Crystal  Symmetry  Case  Method  Remark  Result
reaction Mo((CH3)3CN)2(N(CH3)2)2* + O* → Mo(CH3C(CH2)(CH3)N)((CH3)3CN)(N(CH3)2)2* + OH* on Mo(110)  -  -  optB88-vdW//rev-vdW-DF2  this method puts whole depositions too far uphill  reaction energy (each species adsorbed separately) 0.87 eV
HfN  Fm-3m, cubic  vacancy-mediated migration of Pt, on Hf's site, paired with a vacancy of Hf  r²SCAN  not checked against measurements  solute-vacancy binding energy (positive if they attract) 0.69 eV
β-Si3N4(0001) with 6.0 NH2/nm² and 6.0 NH/nm²  -  band of the scissor of NH2 bonded to Si (2 modes per cell) at the reacting site before the step N-H* + SiMe3Cl → N-SiMe3* + HCl, 1.5 nm² cell  r2SCAN+rVV10  such values missed their lab check in r2SCAN+rVV10  harmonic wavenumber (intensity-weighted mean) 1528 cm-1; harmonic wavenumber with D in place of H 1143 cm-1
pair of neutral Co and Lu atoms in vacuum  -  lowest electronic state found, classical scattering by the repulsive part of the potential, by centre-of-mass energy  scalar-relativistic CCSD(T)  not checked against measurements; less sure, as one determinant describes the pair poorly  momentum-transfer cross section (at 100 eV) 3.82 Å²; momentum-transfer cross section (at 300 eV) 2.54 Å²
m-ZrO2  -  Sn on the Zr site (Sn(Zr)), neutral, 1e20 defects/cm³, averaged over directions  HSE06 (partly with r2SCAN force constants) + T-matrix and Boltzmann transport  the same calculation in r2SCAN missed its lab check; the host's anharmonic force constants fit less well than usual  lattice thermal conductivity at 300 K (with only the defect's mass change) 11.0 W/(m K); lattice thermal conductivity at 300 K (with only the defect's force-constant change) 10.3 W/(m K)
Si dangling bond (backed by two Ge and one Si) with Al in place of the Si near the interface of HfO2/SiO2 on Si0.75Ge0.25(001) strained to Si  -  0.6 Å into the Si0.75Ge0.25 from interface 4, the lower (001) face of Si0.75Ge0.25 against SiO2  HSE  one site in one model; the defect moves or rebonds away from this site  net spin moment (charge state -2) 0.00 μB; length of the Al atom's shortest bond, to Si (charge state -2) 2.397 Å; intrinsic atomic orbital (IAO) charge of the Al atom (charge state -2) -0.12 e
amorphous In-Ga-Zn oxide (In:Ga:Zn = 1:1:4)  -  O atom (bonded to 1 In and 3 Zn; 3.32 Å from the defect) at an O vacancy (charge +2; the missing O was bonded to 1 In, 1 Ga and 1 Zn; nearest metals In at 2.3 Å, Zn at 2.5 Å, Ga at 2.7 Å, In at 3.4 Å and In at 3.5 Å)  LAK on r2SCAN geometries  such values missed their lab check; a learned potential made the glass; the sign means little, as η is near 1  quadrupole coupling C_Q of ¹⁷O -1.79 MHz
amorphous In-Zn oxide (In:Zn = 1:2)  -  O atom (bonded to 1 In and 3 Zn; 2.98 Å from the defect) at an O vacancy (charge +2; the missing O was bonded to 2 In and 2 Zn; nearest metals In at 2.2 Å, Zn at 2.3 Å, Zn at 2.4 Å, In at 2.6 Å and Zn at 3.4 Å)  r²SCAN  such values missed their lab check; a learned potential made the glass; includes a lasting rearrangement of the glass  quadrupole coupling C_Q of ¹⁷O -3.69 MHz; field-gradient asymmetry η 0.49